DFT results

compound  space group  system  method  remark  calculated band gap [eV]
Ba3In2Bi2Sb2  Cm  -  TM  -  0.00
Lu<sub>2</sub>S<sub>2</sub>Te  Immm  (010) slab, t<sub>film</sub> = 10.4 Å  DFT-LDA  -  1.88
MoIrAl  Imma  (100) slab, t<sub>film</sub> = 13.7 Å  r2SCAN+SOC  -  0.00
Pt<sub>4</sub>Pd<sub>5</sub>Zn<sub>4</sub>  I4/m  -  hybrid DFT (HSE06)  -  0.00
K4In4As3P  P1  -  DFT (PBEsol)  doubtful: it relaxed to a cell whose proportions differ from the given one's by over 8%  0.45
Ga<sub>2</sub>GeO<sub>5</sub>  Cmcm  (001) slab, t<sub>film</sub> = 14.4 Å  hybrid DFT (HSE06)  -  4.25
HfZrS2Te2  Cm  sheet, 1 layer  HSE06+D3(BJ)  -  0.46
AuBi  -  (110) thin film, about 10 Å thick, with palladium in place of the outermost gold  HISS+SOC  -  0.00
Cs2PdTe2  C2/m  -  hybrid DFT (HSE06)  -  1.29
ThIrBi  -  (110) thin film, about 7 Å thick, with yttrium in place of the outermost thorium  hybrid DFT (HSE06)  -  0.00
Sc<sub>2</sub>ZrN<sub>3</sub>  -  (001) thin film, roughly 10 Å in thickness, a {110} face of the cubic parent, outermost scandium substituted with indium  HISS  -  0.00
cubic Rb2InBiI6  Fm-3m  -  evGW@r2SCAN  -  1.16